Calculated properties

Q: What does r2SCAN with HSE06 band edges give for the Tl_Pb defect in Pb2B2O5 (P1) (Wyckoff position 1a (0.57, 0.95, 0.86))?
A: The trap level E_t − E_v (+1/0) is 0.78 eV, the trap depth E_c − E_t (+1/0) is 2.99 eV, the trap level E_t − E_v (0/-1) is 0.98 eV and the trap depth E_c − E_t (0/-1) is 2.79 eV.

Task: estimate the r2SCAN with HSE06 band edges result for the Li_Zn defect in ZnSiAsP (Cc).
Answer: trap level E_t − E_v (0/-1) 0.03 eV and trap depth E_c − E_t (0/-1) 1.78 eV

Task: estimate the r2SCAN with HSE06 band edges result for the As_i defect in alpha-silicon nitride (remark: further charges may be stable).
Answer: trap level E_t − E_v (0/-1) 3.53 eV, trap depth E_c − E_t (0/-1) 2.60 eV, trap level E_t − E_v (-1/-2) 4.95 eV, trap depth E_c − E_t (-1/-2) 1.18 eV, trap level E_t − E_v (-2/-3) 5.23 eV and trap depth E_c − E_t (-2/-3) 0.90 eV

Q: What does r2SCAN with HSE06 band edges give for the H_i defect in HgCu2SiTeS3 (Cm)?
A: The trap level E_t − E_v (+1/-1) is 0.81 eV and the trap depth E_c − E_t (+1/-1) is 0.40 eV.